First-principles data

r²SCAN+rVV10 gives Al0.75Sc0.25N (wurtzite), Si content 6.25% of cation sites, compensating cation vacancies 2.08% of cation sites (uniform switching path through layered-hexagonal, (0001) film, ε_biax = -2%, one quasirandom Al32Sc12Si3N48 cell) a mean anion displacement relative to the cations of 1.179 angstrom and an effective charge per anion over the polarisation reversal path of -2.94 e.
rev-vdW-DF2 predicts that COOH adsorbed on Ir(111) precovered with 2.9 PF3 per nm² (1.03 nm² cell) has a net QTAIM charge on the adsorbate of -0.24 e, a Δφ on adsorption of -0.04 eV and a highest harmonic wavenumber of the adsorbate of 3565 cm-1.
RPBE + defect scattering theory predicts that a complex of a C interstitial defect and a vacant Sc site in Al3Sc [Pm-3m] (remark: not checked against measurements; probably only metastable against splitting into two defects) has a residual resistivity per atomic percent in the dilute limit of 21.6 μΩ cm per at.%.
TASK predicts that H_i near the interfaces of the HfO2/SiO2/Si(110) stack (1.2 Å into the Si from interface 1, the upper (110) face of Si against SiO2, bonded to 1 O at charge +1, bonded to 1 Si at charge -1) (remark: one site in one model; its depth differs with its charge; the same calculation in HSE06 missed its lab check) has an effective correlation energy U for defect charge q = 0 of -0.14 eV.
r²SCAN+rVV10 predicts that a W vacancy near the interface of amorphous HfO2 on monolayer WS2 (3.1 Å into the monolayer WS2 from interface 2, at a site bonded to 6 S, Fermi level at the VBM of monolayer WS2, against bcc W) (remark: one site in one model; the carrier is trapped on other atoms nearby; not converged with the cell's size; not checked against measurements) has a defect formation energy in charge state +1 of 6.68 eV.
LAK on r²SCAN geometries predicts that an O atom (bonded to 2 In and 1 Zn; 2.86 Å from the defect) at interstitial H (charge -1; as H on metal; nearest metals In at 1.9 Å, In at 2.0 Å, In at 3.0 Å, Zn at 3.5 Å and Zn at 3.6 Å) in non-crystalline In–Ga–Zn oxide with [In]:[Ga]:[Zn] = 2:1:3 (remark: such values missed their lab check; a learned potential made the glass; usually not the lowest form at this charge; includes a lasting rearrangement of the glass) has a C_Q (e²qQ/h) of ¹⁷O of 4.28 MHz.
DFT (r2SCAN) gives a N-for-O substitution in periclase (MgO) (charge +4, Cs symmetry, local vibrational mode: the 4th highest of 4, mainly a stretch of Mg-N) (remark: its lab check passed, but had no case like this; may lie within the host's longitudinal optical band) a harmonic frequency of 718 cm-1, a ν̃_harm (¹⁴N → ¹⁵N at the defect's N) of 712 cm-1 and a harmonic wavenumber (²⁶Mg in place of ²⁴Mg at a Mg 1.96 Å from the defect's N) of 711 cm-1.
optB88-vdW//rev-vdW-DF2 predicts that the reaction Ru(dmpd)2* → Ru(dmpd)* + dmpd* on Ru(0001) precovered with 5.0 O per nm² (1.59 nm² cell, dmpd: 2,4-dimethylpentadienyl) (remark: the same calculation in rev-vdW-DF2 missed its lab check on clean surfaces' barriers; DFT didn't follow the whole path) has an E_a from the adsorbed reactant of 0.63 eV.
DFT (r2SCAN) predicts that an In atom (bonded to 7 O; to 6 O without the defect; 3.23 Å from the defect) at interstitial H (charge -1; as a hydroxyl; nearest metals Ga at 2.5 Å, In at 2.6 Å, In at 2.7 Å, In at 3.0 Å and In at 3.2 Å) in non-crystalline In–Ga–Zn oxide with [In]:[Ga]:[Zn] = 2:3:1 (remark: such values missed their lab check, which had only other elements; a learned potential made the glass; it may ionize in a larger cell; metals trap two of the electrons, and in HSE06 such forms are almost never as stable as charge +1; the sign means little, as η is near 1) has a ¹¹⁵In quadrupolar coupling constant C_Q of -201 MHz and an asymmetry η_Q of the quadrupole coupling tensor of 0.99.
optB88-vdW//rev-vdW-DF2 gives splitting of chemisorbed CH2N(CH2)CH2CH2N into adsorbed CH2CH2N(CH2)CH2 and a nitrogen adatom on Al-terminated Ni2Al3(10-11) (remark: not checked against measurements) a reaction energy for separately adsorbed reactants and products of -0.83 eV.
hybrid DFT (HSE06) predicts that a complex of a Sr-for-Hf substitution and a Cu interstitial defect in baddeleyite-type HfO2 (charge 0, spin 1/2, about C1 symmetry, nucleus: O with 1 Cu at 1.92 Å and 3 Hf at 2.13 to 2.20 Å, 1.92 Å from the atom with the most spin) has a Fermi contact hyperfine coupling a_iso of ¹⁷O of -34.1 MHz, a ¹⁷O anisotropic hfi parameter (A∥ − a)/2 of -17.0 MHz, an oxygen-17 quadrupole coupling constant (QCC) of -3.05 MHz, an asymmetry of the EFG tensor of 0.58, a spin density integrated over the atom's Voronoi cell of 0.092 electrons and a s contribution to the site's PAW-sphere spin magnetisation of 0.004 electrons.
r²SCAN on HSE06 geometries predicts that Mn on Si's site in 3C-SiC [F-43m] (3C polytype, charge -2, spin 5/2, about Td symmetry, nucleus: C with 4 Si at 1.88 to 1.90 Å, 3.61 Å from the atom with the most spin, mean of 12 alike) has a spin density integrated over the atom's Voronoi cell of 0.005 electrons.
hybrid DFT (HSE06) gives substitutional Nb in Ge-I (global-minimum configuration found for each charge state) (remark: a charge isn't stable at this strain) an E_f(ε) − E_f(0) for charge state q = 0, biaxial strain ε = +2% in the (001) plane, most favorable orientation of -162 meV.
rev-vdW-DF2 predicts that an ordered monolayer of the phosphonic acid C12H24F3O3P (R-PO(OH)2 → RPO3H* + ½ H2, R = 12,12,12-trifluorododecyl) on bare Rh(111) (4.6 molecules per nm², 2 per cell) (remark: this kind of calculation missed its lab check; such tilts were far too large) has a mean θ_tilt (tail axis to surface normal) of 32.5 °.
optB88-vdW//rev-vdW-DF2 predicts that the reaction SiH2I2* → SiH2I* + I* on Si-terminated MnP-type RhSi(011) (axes b < a < c) precovered with 4.4 PF3 per nm² (simulation cell of 1.58 nm² in the surface plane) (remark: the same calculation in rev-vdW-DF2 missed its lab check on clean surfaces' barriers; it binds differently on the clean surface) has a ΔE_a,app (covered − clean), with gas-phase reference states of 1.07 eV.
PBEsol on rescaled r²SCAN geometries predicts that an unsupported 1.14-nm-thick nanosheet with (110) faces, made of Cu [Fm-3m] (9 layers of atoms, upper face decorated with ordered hydrogen adatoms (5.5 nm⁻²), J ∥ [001], T = 300 K) (remark: not checked against measurements) has a width-normalised ballistic conductance for a chemical potential shift of -0.2 eV of 10.1 G₀/nm, a width-normalised ballistic conductance for a chemical potential shift of -0.1 eV of 11.2 G₀/nm, a width-normalised ballistic conductance for a chemical potential shift of +0.1 eV of 11.2 G₀/nm and a width-normalised ballistic conductance for a chemical potential shift of +0.2 eV of 11.6 G₀/nm.
hybrid DFT (HSE06) gives a near-interface P vacancy, Al2O3 on In-terminated (001) InP (7.9 Å into the InP from interface 2, the lower cation-terminated (001) face of InP against Al2O3, at a site bonded to 4 In) (remark: one site in one model; a metastable level; this method missed its lab check) an optical (vertical) defect level for charge +1 → 0, referenced to the valence band edge of InP of 1.57 eV, an ionic relaxation energy in charge state 0 after a vertical transition from charge state +1 of 0.42 eV, an optical (vertical) defect level for charge 0 → +1, referenced to the valence band edge of InP of 0.73 eV, an ionic relaxation energy in charge state +1 after a vertical transition from charge state 0 of 0.41 eV and a ΔQ (+1/0) of 7.3 amu^½ Å.
ωB97M-V/C-PCM//B3LYP-D4 gives H3O⁺-assisted hydrolysis of Ti(OH)3–OTi(OH)3 (a cluster mimicking TiO2) at the Ti–O bond in water (1 extra explicit H2O, 1 M etchant, hydrolysis) (remark: this method missed its lab check; the metal has fewer neighbors than in many solids, so may react far more easily than its film; the metal may hold too few waters; with so few waters the barrier may be far off; ωB97M-V's barriers on metals are below measured ones; forms with a further bridge, which can be much lower, were left out) a Gibbs free energy of activation ΔG‡ at 25 °C for the greatest climb from the reactants or any previously reached minimum of 68.2 kJ/mol and a log10 k (Eyring, per bond, k in s⁻¹, 25 °C, 1 M etchant) of 0.8.
HSE06-D3(BJ)//r²SCAN+rVV10 gives the etch step (*N)3Si(OH) + H2O(g) + H2O(g) → (*N)2Si(OH)2 + *NH + H2O(g) (H2O breaking the Si-N back bond, with a second H2O as the proton's relay) on β-Si3N4(10-10) with 4.5 NH2 and 4.5 NH per nm² (1.32 nm² cell) a lowest unoccupied eigenvalue of the reacted slab, referenced to the vacuum level, with no gas-phase products present of -0.86 eV.
DFT (r2SCAN) predicts that interstitial Mo diffusion in alpha-GaN (path: the lowest for long-range travel within one plane, charge +3) (remark: a change of spin could lower the barrier; the supercell may bias an open shell's anisotropy; not checked against measurements) has a lowest principal component of the activation elastic dipole tensor, transition state minus the orientation average of the ground state (positive if the crystal expands) of 1.9 eV, a middle eigenvalue of ΔP = P_saddle − ⟨P_ground state⟩, with ⟨ ⟩ the average over orientations (positive for lattice expansion) of 2.8 eV and a max. principal value of the migration dipole tensor, transition state minus orientational average of the ground state (> 0 for expansion) of 8.4 eV.
PBEsol on r²SCAN geometries predicts that Bi diffusion via vacancies in Mo2C [Pbcn] (on the Mo site, paired with a V_Mo, axes a < c < b) (remark: not checked against measurements; the host rearranges differently round the pair and the lone vacancy) has a binding energy of the solute–vacancy pair (positive values mean binding) of 2.78 eV.
HISS gives a P-for-O substitution in monoclinic Ga2O3 (on the O site with 4 Ga neighbours at a mean 2.01 Å, and after taking an electron on the O site with 3 Ga neighbours at a mean 1.87 Å, net spin 0 μB at charge +7 and 1 μB at charge +6) (remark: it has rearranged away from the named sites; the same atoms are lower as another defect; one charge is never the lowest (negative U); an unsure charge correction; one vibration describes it poorly; from an extrapolated curve; such values missed their lab check) a Huang–Rhys factor for lattice relaxation after the charge-state change +7 → +6, evaluated in charge state +6 of 92.
HISS predicts that a Ni-for-Si substitution in sinoite (Si2N2O) (spin magnetic moments of 5 and 4 μB in charge states +1 and 0, respectively) (remark: the spin is unsure; such values missed their lab check) has a vertical optical emission energy, conduction band to defect, charge +1 before capture of 5.46 eV and a vertical hole photoionization energy of the defect in charge state +1 of 1.97 eV.
HISS gives a complex of a F-for-O substitution and a vacant O site in alpha-quartz SiO2 [P3_221] (spin state with total moment 0 μB for defect charge +3 and 1 μB for defect charge +2, metastable form of the defect at charge +2) (remark: one charge is never the lowest (negative U); the pair isn't bound at some charges; an unsure charge correction; this method missed its lab check) a transition level ε(2+/3+) measured from the VBM of 3.95 eV and a transition level ε(2+/3+) measured down from the CBM of 5.02 eV.